DFT results

Bi$_{3}$Na$_{4}$Rb$_{8}$As (space group Imm2, no. 44) | DFT-HSE06 | calculated E$_{gap}$ 0.4 eV
ZnGaAsS (space group R3m), (11-20) surface, 17.6 Å film | DFT-PBEsol | calculated E$_{gap}$ 1.3 eV
Y3Bi2S (space group P-3m1) | HSEsol | calculated E$_{gap}$ 0.0 eV
(1 0 0) Zn$_{2}$HgMg$_{2}$Te$_{5}$ surface (space group Imm2, no. 44), 6.7 Å thick layer | HISS | calculated E$_{gap}$ 2.8 eV
(1 0 0) BeNaP surface (space group P4/nmm, no. 129), 7.5 Å thick layer | vdW-DF3-opt1 | calculated E$_{gap}$ 1.1 eV
In2GaAlSe6 (space group C2/c), (001) surface, 7.9 Å film | DFT-HSE06 | calculated E$_{gap}$ 2.2 eV
(1 0 0) Sn$_{4}$CdTe$_{5}$ surface (space group I4/m, no. 87), 9.8 Å thick layer | MS1 (remark: doubtful: the gap is so narrow that the bands may be crossed or inverted) | calculated E$_{gap}$ 0.1 eV
(0 0 1) Tl$_{2}$CO$_{3}$ surface (space group C2/m, no. 12), 12.8 Å thick layer | DFT-PBEsol | calculated E$_{gap}$ 2.8 eV
Zr2VN2 (space group C2/m) | r²SCAN+rVV10 | calculated E$_{gap}$ 0.0 eV
(1 0 0) PdRh$_{2}$La$_{2}$ surface (space group P4/mbm, no. 127), 7.4 Å thick layer | HISS | calculated E$_{gap}$ 0.0 eV
(1 1 0) IrNbTaTi surface (space group F-43m, no. 216), 6.7 Å thick layer | DFT-HSE06 | calculated E$_{gap}$ 0.0 eV
ZnInScN (space group Cmcm, no. 63) | EV93 | calculated E$_{gap}$ 0.0 eV